Simulation summary

- amorphous InGaZnO4 of low density (4.75 g/cm³), H atom (of a hydroxyl; nearest O at 1.034 and 1.46 Å; its O has Ga at 1.81 Å (which has 4 O), Zn at 1.96 Å (4 O)) at interstitial H (charge +1; as a hydroxyl; nearest metals Ga at 2.2 Å, Zn at 2.3 Å, Zn at 2.4 Å, In at 3.1 Å and Ga at 3.1 Å): LAK on r²SCAN geometries (remark: such values missed their lab check, which had only other elements; a learned potential made the glass; includes a lasting rearrangement of the glass) ²H quadrupole coupling C_Q (eQV_zz/h) 0.122 MHz, quadrupolar asymmetry parameter ηQ 0.24